DFT results

DFT (PBE) run on Zn2CdTe3 (P3m1, trigonal), neutral Cd vacancy (VCd), 24-atom supercell (remark: doubtful: the moment doesn't fit the electron count, so bands are partly filled on this k-mesh) finished: total magnetization of the cell = 0.775 μ_B, highest spin moment of any atom = 0.069 μ_B
r2SCAN meta-GGA run on Mo3TaSe8, atomically thin sheet finished: workfunction = 5.5 eV